| Crystal | Space group | System | experiment | Method | Remark | Result |
|---|---|---|---|---|---|---|
| C2SiTi | P6_3mc | +1.5% strain applied along the [11-20] axis | - | HSE03 | - | calculated minimum direct energy gap 1.845 eV |
| AsBa2BiLi2 | P-6m2 | in the unit cell of Li2Ba2SbBi | - | HSE06 hybrid DFT | - | calculated minimum direct energy gap 1.190 eV; direction-averaged hole mass m_h (harmonic mean) 0.243 m₀ |
| As2Be | C2/c | (001)-plane biaxial strain: +0.8% | - | TPSSh | - | calculated minimum direct energy gap 0.964 eV |
| CS2 | Pnma | - | - | HSE06+BSE | - | E_b (lowest direct exciton) 2.365 eV; lowest bright exciton energy 3.365 eV |
| La3Mg3PdPt2 | P-62m | - | - | HSE06 hybrid DFT | doubtful: it includes the strain energy of another functional's geometry | E_form -0.93 eV/atom |
| CdO2S2Sr2Zn | P3m1 | - | - | r2SCAN+rVV10 | - | E_form -2.03 eV/atom |
| AsBrCl2Hg3 | Pm | - | - | MACE-MPA-0 (machine-learned potential) | - | E_form -0.45 eV/atom |
| Sc3NbCo4 | P4/mmm | - | - | PBEsol+DMFT | - | maximum instantaneous local moment of a d shell 1.762 μ_B |
| Al7As3N2P2 | R3m | - | - | PET-OMat-S (machine-learned potential) | - | shear modulus (VRH average) 28.38 GPa; isotropic Young's modulus in the Voigt–Reuss–Hill (VRH) scheme 76.49 GPa; elastic modulus C11 108.1 GPa; elastic modulus C12 77.78 GPa; elastic modulus C13 48.99 GPa; elastic modulus C33 193.7 GPa |
| α-Bi2O3 | P2_1/c | - | band gap = 2.9 eV | HSE06 hybrid DFT | - | calculated E_g 3.31 eV |
| MnPb4Se2Te3 | I4mm | +2.4% (001) biaxial strain, out-of-plane dimension fixed | - | WC | not the ground state | magnetization M 0.50 Bohr magnetons per atom |
| BiCo2MgO6 | R3 | under 16 GPa | - | DFT-LDA | - | N(E) within ~0.2 eV of E_F 0.373 states/eV per atom |
| HgSe3Zn2 | P1 | - | - | r2SCAN meta-GGA | - | E_form -0.50 eV/atom |
| Sb4TiZr3 | P-3m1 | - | - | r2SCAN+SOC | doubtful: it includes the strain energy of another functional's geometry | configurational energy (P3m1 ordering taken as zero) 2.486 meV atom⁻¹ |
| PdGeS2Se | C2/m | -0.75% biaxial strain in the (010) plane | - | r2SCAN+rVV10 | - | cell length a 14.21 Å; b 3.510 Å; unit-cell edge length c 9.293 Å; density 4.840 g/cc; average nearest-neighbour interatomic distance 2.283 Å; shortest Se–neighbor distance in the first coordination shell 2.375 Å |
| Ge2U | Cmmm | (100)-plane biaxial strain: +4.5% | unstrained Ge2U (orthorhombic, Cmmm): band gap = 0 eV (a metal, no gap) | DFT (PBEsol) | - | calculated E_g 0.00 eV |